PBEsol (partly with r²SCAN force constants) + T-matrix and Boltzmann transport run on indium gallium zinc oxide (R3m), P substituting for Ga, ordered cell, defect charge +2, defect density 1e20 cm⁻³, scattering by free carriers not included (remark: the same calculation in r2SCAN missed its lab check on dopants that give free carriers; the defect's scattering is probably a little low; the real, disordered material conducts heat much less well) finished: mean phonon-defect scattering rate from the force-constant change alone (0.5 THz) = 0.020 ns⁻¹, mean phonon-defect scattering rate from the force-constant change alone (1 THz) = 0.24 ns⁻¹, mean phonon-defect scattering rate from the force-constant change alone (1.5 THz) = 1.1 ns⁻¹, mean phonon-defect scattering rate from the force-constant change alone (2 THz) = 4.0 ns⁻¹, mean phonon-defect scattering rate from the force-constant change alone (3 THz) = 33 ns⁻¹, mean phonon-defect scattering rate from the force-constant change alone (4 THz) = 62 ns⁻¹
HSE06 (partly with r²SCAN force constants) + T-matrix and Boltzmann transport run on carbon (Fd-3m), substitutional Y, charge-neutral paramagnetic centers with 1 unpaired electron, N_def = 1×10^20 cm^-3 (remark: the same calculation in r2SCAN missed its lab check; leaves out scattering by the defect's spin or reorientation; from a small supercell, whose images affect the defect strongly; rough, as an atom is too loosely held to be harmonic) finished: mean phonon-defect scattering rate from the force-constant change alone (4 THz) = 35 ns⁻¹, mean phonon-defect scattering rate from the force-constant change alone (6 THz) = 52 ns⁻¹, mean phonon-defect scattering rate from the force-constant change alone (8 THz) = 350 ns⁻¹, mean phonon-defect scattering rate from the force-constant change alone (12 THz) = 210 ns⁻¹, mean phonon-defect scattering rate from the force-constant change alone (16 THz) = 180 ns⁻¹, mean phonon-defect scattering rate from the force-constant change alone (24 THz) = 140 ns⁻¹
PBEsol (partly with r²SCAN force constants) + T-matrix and Boltzmann transport run on aluminum nitride, Hf substituting for Al, net charge +1 per defect, number density 1 x 10^20/cm^3, scattering by free charge carriers excluded (remark: the same calculation in r2SCAN missed its lab check on dopants that give free carriers; the defect's scattering is probably a little low) finished: mean phonon-defect scattering rate from the force-constant change alone (2 THz) = 0.51 ns⁻¹, mean phonon-defect scattering rate from the force-constant change alone (3 THz) = 3.0 ns⁻¹, mean phonon-defect scattering rate from the force-constant change alone (4 THz) = 12 ns⁻¹, mean phonon-defect scattering rate from the force-constant change alone (6 THz) = 76 ns⁻¹, mean phonon-defect scattering rate from the force-constant change alone (8 THz) = 43 ns⁻¹, mean phonon-defect scattering rate from the force-constant change alone (12 THz) = 22 ns⁻¹
HSE06 (partly with r²SCAN force constants) + T-matrix and Boltzmann transport run on wurtzite ZnO (P63mc), Sc on Zn's site, charge +1, no free-carrier scattering, 1e20 defects/cm³ (remark: the same calculation in r2SCAN missed its lab check on dopants that give free carriers; the defect's scattering is probably a little low; the longest shear waves are probably too slow) finished: mean phonon-defect scattering rate from the force-constant change alone (0.5 THz) = 0.034 ns⁻¹, mean phonon-defect scattering rate from the force-constant change alone (1 THz) = 0.33 ns⁻¹
r²SCAN + T-matrix and Boltzmann transport run on alpha-Al2O3 (R-3c), Ru on Al's site, charge -1, no free-carrier scattering, 1e20 defects/cm³ (remark: this method missed its lab check on dopants that give free carriers; the defect's scattering is probably a little low) finished: mean phonon-defect scattering rate from the force-constant change alone (2 THz) = 0.43 ns⁻¹, mean phonon-defect scattering rate from the force-constant change alone (3 THz) = 2.3 ns⁻¹, mean phonon-defect scattering rate from the force-constant change alone (4 THz) = 8.1 ns⁻¹, mean phonon-defect scattering rate from the force-constant change alone (6 THz) = 47 ns⁻¹, mean phonon-defect scattering rate from the force-constant change alone (8 THz) = 74 ns⁻¹, mean phonon-defect scattering rate from the force-constant change alone (12 THz) = 130 ns⁻¹
PBEsol (partly with r²SCAN force constants) + T-matrix and Boltzmann transport run on silicon, substitutional Zr, neutral, Zr relaxed off-center, defect concentration 1 × 10²⁰ cm⁻³ (remark: the same calculation in r2SCAN missed its lab check; from a small supercell, whose images affect the defect strongly) finished: mean phonon-defect scattering rate from the force-constant change alone (1 THz) = 0.35 ns⁻¹, mean phonon-defect scattering rate from the force-constant change alone (1.5 THz) = 2.0 ns⁻¹, mean phonon-defect scattering rate from the force-constant change alone (2 THz) = 8.0 ns⁻¹, mean phonon-defect scattering rate from the force-constant change alone (3 THz) = 200 ns⁻¹, mean phonon-defect scattering rate from the force-constant change alone (4 THz) = 150 ns⁻¹, mean phonon-defect scattering rate from the force-constant change alone (6 THz) = 120 ns⁻¹
PBEsol (partly with r²SCAN force constants) + T-matrix and Boltzmann transport run on cubic boron arsenide, Ni substituting for B, q = -1, S = 2/2, without phonon–carrier scattering, n_def = 1×10²⁰ cm⁻³ (remark: the same calculation in r2SCAN missed its lab check on dopants that give free carriers; leaves out scattering by the defect's spin or reorientation; from a small supercell, whose images affect the defect strongly; sensitive to a small gap between the defect's levels) finished: mean phonon-defect scattering rate from the force-constant change alone (1.5 THz) = 32 ns⁻¹, mean phonon-defect scattering rate from the force-constant change alone (2 THz) = 450 ns⁻¹, mean phonon-defect scattering rate from the force-constant change alone (3 THz) = 83 ns⁻¹, mean phonon-defect scattering rate from the force-constant change alone (4 THz) = 93 ns⁻¹, mean phonon-defect scattering rate from the force-constant change alone (6 THz) = 62 ns⁻¹, mean phonon-defect scattering rate from the force-constant change alone (8 THz) = 50 ns⁻¹
HSE06 (partly with r²SCAN force constants) + T-matrix and Boltzmann transport run on 4H-silicon carbide (P6_3mc), Nb substituting for C, 4H phase, Nb displaced from the quasi-cubic C site on relaxation, +2 charge state with 1 unpaired spin, 1×10²⁰ defects per cm³, without phonon-electron scattering (remark: the same calculation in r2SCAN missed its lab check on dopants that give free carriers; the defect's scattering is probably a little low; leaves out scattering by the defect's spin or reorientation; from a small supercell, whose images affect the defect strongly) finished: mean phonon-defect scattering rate from the force-constant change alone (2 THz) = 0.29 ns⁻¹, mean phonon-defect scattering rate from the force-constant change alone (3 THz) = 1.6 ns⁻¹, mean phonon-defect scattering rate from the force-constant change alone (4 THz) = 5.5 ns⁻¹, mean phonon-defect scattering rate from the force-constant change alone (6 THz) = 62 ns⁻¹, mean phonon-defect scattering rate from the force-constant change alone (8 THz) = 210 ns⁻¹, mean phonon-defect scattering rate from the force-constant change alone (12 THz) = 220 ns⁻¹
r²SCAN + T-matrix and Boltzmann transport run on beta-Ga2O3 (C2/m), Nb on Ga's site, octahedral Ga site, charge +2, no free-carrier scattering, 1e20 defects/cm³ (remark: this method missed its lab check on dopants that give free carriers; the defect's scattering is probably a little low; the longest shear waves are probably too slow) finished: mean phonon-defect scattering rate from the force-constant change alone (1 THz) = 0.62 ns⁻¹
r²SCAN + T-matrix and Boltzmann transport run on beta-silicon nitride (P6_3/m), O substituting for N, N site at Wyckoff 2c (3-fold axis), q = -1, without phonon–carrier scattering, defect density 1e20 cm⁻³ (remark: this method missed its lab check on dopants that give free carriers; the defect's scattering is probably a little low; this method makes the pure crystal's conductivity far too high) finished: mean phonon-defect scattering rate from the force-constant change alone (2 THz) = 0.44 ns⁻¹, mean phonon-defect scattering rate from the force-constant change alone (3 THz) = 6.5 ns⁻¹, mean phonon-defect scattering rate from the force-constant change alone (4 THz) = 8.2 ns⁻¹, mean phonon-defect scattering rate from the force-constant change alone (6 THz) = 130 ns⁻¹, mean phonon-defect scattering rate from the force-constant change alone (8 THz) = 130 ns⁻¹, mean phonon-defect scattering rate from the force-constant change alone (12 THz) = 140 ns⁻¹
PBEsol (partly with r²SCAN force constants) + T-matrix and Boltzmann transport run on magnesium oxide, Gd substituting for Mg, net charge +1 per defect, number density 1 x 10^20/cm^3, scattering by free charge carriers excluded (remark: the same calculation in r2SCAN missed its lab check on dopants that give free carriers; the defect's scattering is probably a little low) finished: mean phonon-defect scattering rate from the force-constant change alone (2 THz) = 0.10 ns⁻¹, mean phonon-defect scattering rate from the force-constant change alone (3 THz) = 0.78 ns⁻¹, mean phonon-defect scattering rate from the force-constant change alone (4 THz) = 3.3 ns⁻¹, mean phonon-defect scattering rate from the force-constant change alone (6 THz) = 27 ns⁻¹, mean phonon-defect scattering rate from the force-constant change alone (8 THz) = 110 ns⁻¹, mean phonon-defect scattering rate from the force-constant change alone (12 THz) = 200 ns⁻¹
PBEsol (partly with r²SCAN force constants) + T-matrix and Boltzmann transport run on diamond-cubic Ge (Fd-3m), interstitial As, charge -1, no free-carrier scattering, 1e20 defects/cm³ (remark: the same calculation in r2SCAN missed its lab check on dopants that give free carriers; from a small supercell, whose images affect the defect strongly; the host's gap nearly or wholly closes in this functional) finished: mean phonon-defect scattering rate from the force-constant change alone (0.5 THz) = 0.19 ns⁻¹, mean phonon-defect scattering rate from the force-constant change alone (1 THz) = 5.0 ns⁻¹, mean phonon-defect scattering rate from the force-constant change alone (1.5 THz) = 82 ns⁻¹, mean phonon-defect scattering rate from the force-constant change alone (2 THz) = 99 ns⁻¹, mean phonon-defect scattering rate from the force-constant change alone (3 THz) = 94 ns⁻¹, mean phonon-defect scattering rate from the force-constant change alone (4 THz) = 41 ns⁻¹